{"compound": "reaction HCl + [Al(OH)3(NH2)]⁻ = NH3 + [AlCl(OH)3]⁻ (aqueous, as written)", "system": "undissociated molecules at 1 mol/L in pure water, no explicit solvent", "method": "PBE0-D3(BJ)/SMD//B3LYP-D4", "remark": "checked against only a few measurements", "G(products) − G(reactants) at 25 °C [kJ/mol]": -128.9}
{"compound": "the aqueous reaction CH3C(O)OOH + Ge(SiH3)3(OSiH3) → CH3COOH + Ge(SiH3)2(OSiH3)2", "system": "undissociated molecules at 1 mol/L in pure water, no explicit solvent", "method": "PBE0-D3(BJ)/SMD//B3LYP-D4", "remark": "checked against only a few measurements", "G(products) − G(reactants) at 25 °C [kJ/mol]": -416.9}
{"compound": "formation of Si(OH)2(CH3)2 and Si(OH)4 from Si(OH)(CH3)2(OSi(OH)3) and H2O in aqueous solution", "system": "undissociated molecules at 1 mol/L in pure water, no explicit solvent", "method": "PBE0-D3(BJ)/SMD//B3LYP-D4", "remark": "checked against only a few measurements", "G(products) − G(reactants) at 25 °C [kJ/mol]": 4.1}
{"compound": "reaction S(O)2(OH)(OOH) + SiH2(GeH3)2 → H2SO4 + SiH2(GeH3)(OGeH3) in aqueous solution", "system": "undissociated molecules at 1 mol/L in pure water, no explicit solvent", "method": "LC-ωPBE-D3(BJ)/SMD//B3LYP-D4", "remark": "checked against only a few measurements", "G(products) − G(reactants) at 25 °C [kJ/mol]": -437.5}
{"compound": "process HF + SiF3(OP(O)(OH)2) → SiF4 + H3PO4 in the aqueous phase", "system": "undissociated molecules at 1 mol/L in pure water, no explicit solvent", "method": "ωB97M-V/C-PCM//B3LYP-D4", "remark": "checked against only a few measurements", "G(products) − G(reactants) at 25 °C [kJ/mol]": -34.5}
{"compound": "reaction HCl + GeH2(GeH3)2 → GeHCl(GeH3)2 + H2 in aqueous solution", "system": "undissociated molecules at 1 mol/L in pure water, no explicit solvent", "method": "ωB97M-V/SMD//B3LYP-D4", "remark": "checked against only a few measurements", "G(products) − G(reactants) at 25 °C [kJ/mol]": -51.0, "electronic energy of reaction [kJ/mol]": -52.7}
{"compound": "reaction SiH(NH2)2(NHSiH3) + H2O → SiH3(NH2) + SiH(OH)(NH2)2 in aqueous solution", "system": "undissociated molecules at 1 mol/L in pure water, no explicit solvent", "method": "ωB97M-V/C-PCM//B3LYP-D4", "remark": "checked against only a few measurements", "G(products) − G(reactants) at 25 °C [kJ/mol]": -44.4}
{"compound": "aqueous reaction H2O + H16OSi10 (SMILES O[SiH]1[SiH]2[SiH2][SiH]3[SiH2][SiH]([SiH2]2)[SiH2][SiH]1[SiH2]3) → H18O2Si10 (SMILES O[SiH](O)[SiH]1[SiH2][SiH]2[SiH2][SiH2][SiH2][SiH]([SiH2]2)[SiH2]1)", "system": "undissociated molecules at 1 mol/L in pure water, no explicit solvent", "method": "DLPNO-CCSD(T)/CBS//B3LYP-D4 plus ωB97M-V/SMD solvation", "remark": "checked against only a few measurements", "G(products) − G(reactants) at 25 °C [kJ/mol]": -51.1}
{"compound": "reaction CH3C(O)OOH + Si(SiH3)3(OSiH3) → CH3COOH + Si(SiH3)2(OSiH3)2 in aqueous solution", "system": "undissociated molecules at 1 mol/L in pure water, no explicit solvent", "method": "ωB97M-V/SMD//B3LYP-D4", "remark": "checked against only a few measurements", "G(products) − G(reactants) at 25 °C [kJ/mol]": -520.6, "electronic energy of reaction [kJ/mol]": -526.9}
{"compound": "process H2O + Si(OH)3(OGe(OH)3) → Si(OH)4 + Ge(OH)4 in the aqueous phase", "system": "undissociated molecules at 1 mol/L in pure water, no explicit solvent", "method": "LC-ωPBE-D3(BJ)/SMD//B3LYP-D4", "remark": "checked against only a few measurements", "G(products) − G(reactants) at 25 °C [kJ/mol]": -3.3}
{"compound": "reaction H2O + Si(GeH3)4 → Si(OH)(GeH3)3 + GeH4 in aqueous solution", "system": "undissociated molecules at 1 mol/L in pure water, no explicit solvent", "method": "LC-ωPBE-D3(BJ)/SMD//B3LYP-D4", "remark": "checked against only a few measurements", "G(products) − G(reactants) at 25 °C [kJ/mol]": -29.8}
{"compound": "the aqueous reaction H15FSi10 (SMILES F[SiH]1[SiH]2[SiH2][SiH]3[SiH2][SiH]([SiH2]2)[SiH2][SiH]1[SiH2]3) + H2O2 → H15FOSi10 (SMILES F[SiH]1O[SiH]2[SiH2][SiH]3[SiH2][SiH]([SiH2]2)[SiH2][SiH]1[SiH2]3) + H2O", "system": "undissociated molecules at 1 mol/L in pure water, no explicit solvent", "method": "LC-ωPBE-D3(BJ)/SMD//B3LYP-D4", "remark": "checked against only a few measurements", "G(products) − G(reactants) at 25 °C [kJ/mol]": -488.8}